Calculated properties

Task: estimate the PBEsol result for trigonal AlBP₂ (P3m1) (remark: without LO-TO splitting).
Answer: highest phonon wavenumber at q = 0 (without LO–TO splitting) 726 cm-1

Q: What does PBEsol give for tetragonal YCu₂Si₂ (I4/mmm)?
A: The atomic volume is 15.3 A^3/atom.

Q: What does r²SCAN+D3(BJ) give for La2Pt4ZnAg3 (C222)?
A: The atomic volume is 20.1 A^3/atom.

Q: What does SevenNet-l3i5 (machine-learned potential) give for tetragonal Au₂Ni₂SnSb (I4mm)?
A: The atomic volume is 17.9 A^3/atom.